Computed values

With DFT (PBEsol), we obtain for a neutral P vacancy (site 6 of 6) in GaAlP2 (P3m1) (36-atom cell) an average nearest-neighbor outward relaxation at the defect site of -0.224 angstrom and a largest host-atom relaxation distance of 0.306 angstrom.

Calculations on the neutral point defect v_Sb in SbBN2 (P-3m1) (cell size N_atoms = 32) with rev-vdW-DF2 yield an average nearest-neighbor outward relaxation at the defect site of -0.228 angstrom and a largest host-atom relaxation distance of 0.229 angstrom.

Calculations on a neutral Al-on-Sc antisite in Sc2AlN3 (P-3m1) (24-atom cell) with DFT (PBEsol) yield an average nearest-neighbor outward relaxation at the defect site of -0.059 angstrom and a largest host-atom relaxation distance of 0.078 angstrom.

Calculations on the neutral point defect v_Zr in D023 zirconium trialuminide (cell size N_atoms = 40) with DFT (r2SCAN) yield an average nearest-neighbor outward relaxation at the defect site of -0.062 angstrom and a largest host-atom relaxation distance of 0.138 angstrom.

With DFT (PBE), we obtain for the neutral point defect v_Rb (8-fold site) in Rb3NbO8 (rubidium niobium oxide) (I-42m) (cell size N_atoms = 24) an average nearest-neighbor outward relaxation at the defect site of 0.057 angstrom and a largest host-atom relaxation distance of 0.213 angstrom.

With DFT (PBE), we obtain for the neutral point defect Nb_Zr (site 2 of 2) in Zr3NbC4 (zirconium niobium carbide) (R-3m) (cell size N_atoms = 32) an average nearest-neighbor outward relaxation at the defect site of -0.050 angstrom and a largest host-atom relaxation distance of 0.051 angstrom.

With DFT (PBEsol), we obtain for the neutral point defect v_Ga (site 1 of 2) in defect chalcopyrite manganese thiogallate (cell size N_atoms = 35) an average nearest-neighbor outward relaxation at the defect site of 0.042 angstrom and a largest host-atom relaxation distance of 0.089 angstrom.

With DFT (PBEsol), we obtain for the neutral point defect v_B in KBe2BO3F2 (R32) (cell size N_atoms = 36) an average nearest-neighbor outward relaxation at the defect site of 0.067 angstrom and a largest host-atom relaxation distance of 0.358 angstrom.

With DFT (PBE), we obtain for the neutral point defect v_S (site 3 of 3) in Hg6S3Se2Te (P3m1) (cell size N_atoms = 36) an average nearest-neighbor outward relaxation at the defect site of 0.041 angstrom and a largest host-atom relaxation distance of 1.690 angstrom.

With DFT (PBEsol), we obtain for the neutral point defect Sb_In (next to 1 As, 1 P and 2 Sb) in In4PAs2Sb (Pm) (cell size N_atoms = 32) an average nearest-neighbor outward relaxation at the defect site of 0.094 angstrom and a largest host-atom relaxation distance of 0.236 angstrom.

With r²SCAN+D3(BJ), we obtain for a neutral Hf-on-Ta antisite in HfTaSe4 (P-3m1) (24-atom cell) an average nearest-neighbor outward relaxation at the defect site of 0.036 angstrom and a largest host-atom relaxation distance of 0.038 angstrom.

Calculations on the neutral point defect Li_Ru in LiRuN (lithium ruthenium nitride) (P63mc) ((0001) biaxial strain ε = +1.6% (indexed on the ordered crystal's axes), 24 atoms per cell) with DFT (PBEsol) yield an average nearest-neighbor outward relaxation at the defect site of 0.136 angstrom and a largest host-atom relaxation distance of 0.593 angstrom.